Computed values

At the r²SCAN level, Cu2Ag (I4/mmm) shows a mass density of 9.661 g/cc, a ⟨d$_{NN}$⟩ of 2.555 angstrom, an a of 2.772 angstrom, a lattice parameter c of 10.51 angstrom and a shortest distance between silver and a neighbouring atom of 2.709 angstrom.